Calculations on an ordered alloy with Zn substituting for 1 of 8 Al atoms in aluminum nitride (AlN) (space group No. 186) (WZ structure, P3m1 Al₇ZnN₈ cell, charge state q = 0, (10-10)[-12-10] shear loading, other σ_ij = 0) with r2SCAN (remark: not checked against measurements; earlier instabilities weren't tested) yield an ideal shear strength (first maximum of the true stress) of 17.0 GPa, an engineering shear strain at peak shear stress of 23.3 % and a change in ideal shear strength relative to the pure host of -14.7 %.
With PBEsol, we obtain for RuAl (space group Pm-3m) (under a constant hydrostatic pressure of 8 GPa, in shear on (110) along [001], other stresses relaxed, stress and strain counted from the hydrostatic state) (remark: not checked against measurements; in r2SCAN an instability sets in before the peak) an ideal shear strength (first maximum of the true stress) of 21.1 GPa and an engineering shear strain at peak shear stress of 24.5 %.
Calculations on an ordered alloy with B on 1 of 8 Ga sites in GaAs (space group F-43m) (neutral Ga7BAs8 cell of symmetry F-43m, in shear on (111) along [11-2], other stresses relaxed) with PBEsol (remark: not checked against measurements; earlier instabilities weren't tested) yield an ideal shear strength (first maximum of the true stress) of 5.10 GPa, an engineering shear strain at peak shear stress of 24.5 % and a change in ideal shear strength relative to the pure host of 1.1 %.
With RPBE, we obtain for an ordered alloy with C on 1 of 8 Si sites in Si (space group Fd-3m) (neutral Si7C cell of symmetry P-43m, in shear on (111) along [11-2], other stresses relaxed) (remark: not checked against measurements; earlier instabilities weren't tested) an ideal shear strength (first maximum of the true stress) of 7.08 GPa, an engineering shear strain at peak shear stress of 24.5 % and a change in ideal shear strength relative to the pure host of -9.2 %.
With RPBE, we obtain for InP (space group F-43m) (in shear on (111) along [11-2], other stresses relaxed) (remark: the same calculation in r2SCAN missed its lab check) an ideal shear strength (first maximum of the true stress) of 4.41 GPa.
With PBEsol, we obtain for hexagonal gallium nitride (GaN) (space group No. 186) (wurtzite, (0001)[2-1-10] shear, all other stress components relaxed) (remark: the same calculation in r2SCAN missed its lab check) an ideal shear strength (first maximum of the true stress) of 17.9 GPa.
With RPBE, we obtain for cubic silicon carbide (SiC) (space group No. 216) (sheared along [1-10] on (111), cell otherwise free to relax) (remark: the same calculation in r2SCAN missed its lab check) an ideal shear strength (first maximum of the true stress) of 30.6 GPa.
Calculations on hexagonal tungsten carbide (WC) (space group No. 187) (WC-type crystal, [-12-10] shear loading on (10-10), cell otherwise free to relax) with PBEsol (remark: the same calculation in r2SCAN missed its lab check) yield an ideal shear strength (first maximum of the true stress) of 42.6 GPa.
With r2SCAN, we obtain for cubic tantalum (Ta) (space group No. 229) ([-1-11] shear on (112) at fixed hydrostatic p = 4 GPa, other σ_ij relaxed, σ and ε taken with respect to the unsheared state at p) (remark: not checked against measurements; in r2SCAN an instability sets in before the peak) an ideal shear strength (first maximum of the true stress) of 6.62 GPa and an engineering shear strain at peak shear stress of 19.3 %.
With PBEsol, we obtain for NiSi (space group Pnma) (MnP-type structure, axes b < a < c, in shear on (001) along [010], other stresses relaxed) (remark: the same calculation in r2SCAN missed its lab check; not well converged with the k-mesh, so an early peak may not be real) an ideal shear strength (first maximum of the true stress) of 8.70 GPa.
Calculations on cubic carbon (C) (space group No. 227) (sheared along [11-2] on (111), cell otherwise free to relax) with r2SCAN (remark: this method missed its lab check) yield an ideal shear strength (first maximum of the true stress) of 96.9 GPa and a theoretical strength as a fraction of the shear modulus (τ_th/μ) of 0.184.
Calculations on Ir (space group Fm-3m) (under a constant hydrostatic tension of 2 GPa, in shear on (111) along [11-2], other stresses relaxed, stress and strain counted from the hydrostatic state) with PBEsol (remark: not checked against measurements; in r2SCAN an instability sets in before the peak) yield an ideal shear strength (first maximum of the true stress) of 20.3 GPa and an engineering shear strain at peak shear stress of 15.2 %.
Calculations on cubic tungsten (W) (space group No. 229) (sheared along [11-1] on (123), cell otherwise free to relax) with RPBE (remark: the same calculation in r2SCAN missed its lab check) yield an ideal shear strength (first maximum of the true stress) of 19.1 GPa.
Calculations on orthorhombic titanium disilicide (TiSi₂) (space group No. 70) (C54 crystal, b axis shortest and c longest, [100](001) shear loading, all stresses but the applied shear relaxed) with RPBE (remark: the same calculation in r2SCAN missed its lab check) yield an ideal shear strength (first maximum of the true stress) of 14.0 GPa.
Calculations on monoclinic hafnium oxide (HfO₂) (space group No. 14) (monoclinic baddeleyite phase, a < b < c, β = 100°, sheared on the (110) plane in the [00-1] direction, other stresses relaxed to zero) with PBEsol (remark: the same calculation in r2SCAN missed its lab check) yield an ideal shear strength (first maximum of the true stress) of 8.38 GPa.
Calculations on NbN (space group Fm-3m) (in shear on (111) along [11-2], other stresses relaxed) with RPBE (remark: the same calculation in r2SCAN missed its lab check; in r2SCAN the structure is unstable, or nearly so, even before it's strained; earlier instabilities weren't tested) yield an ideal shear strength (first maximum of the true stress) of 10.7 GPa.